| Crystal | Space group | Case | Functional | Remark | Result |
|---|---|---|---|---|---|
| sinoite (Si2ON2) | - | substitutional Au impurity at the Si site (Au_Si), at the chemical-potential limit giving the lowest formation energy, Δμ(Au) = 0 eV, Δμ(Si) = -1.69 eV (elemental references) | r²SCAN with HSE06 band edges | not converged with the cell's size; not checked against measurements | formation energy with Fermi level at valence band top (charge +2) 8.46 eV; formation energy with Fermi level at valence band top (charge +1) 8.46 eV; formation energy with Fermi level at valence band top (charge 0) 9.17 eV; formation energy with Fermi level at valence band top (charge -1) 11.21 eV; formation energy with Fermi level at valence band top (charge -2) 14.58 eV; formation energy with Fermi level in mid gap 7.90 eV |
| α-quartz SiO2 | P3221 | substitutional Fe impurity at the Si site (Fe_Si), charge -1, spin 5/2, about C2 symmetry, nucleus: Si with 4 O at 1.58 to 1.63 Å, 3.15 Å from the atom with the most spin, mean of 2 alike | DD-PBE0 on HSE06 geometries | the isotropic part lacks core polarization | isotropic ²⁹Si hyperfine coupling a -4.87 MHz; axial ²⁹Si hyperfine coupling b (A∥ = a + 2b) -0.69 MHz |
| cluster of 3 Ru atoms on the bare MgO(100) surface | - | lowest-energy structure found, unreacted with the surface | r²SCAN+rVV10 | this method missed its lab check | binding energy per atom against isolated adatoms (positive if bound) 1.83 eV; energy to detach one atom as an isolated adatom 2.90 eV; energy per atom relative to the bulk metal 3.51 eV; binding energy per atom against free atoms (positive if bound) 3.16 eV |
| HfF4(100) slab | - | reaction HfCl2* + 2 F* → Hf vacancy + HfF2Cl2(g) at a top Hf atom (originally bonded to 6 F), A = 1.52 nm² per surface cell | rev-vdW-DF2//r²SCAN+rVV10 | not checked against measurements; a state may be metastable | desorption energy of the etch product 2.46 eV |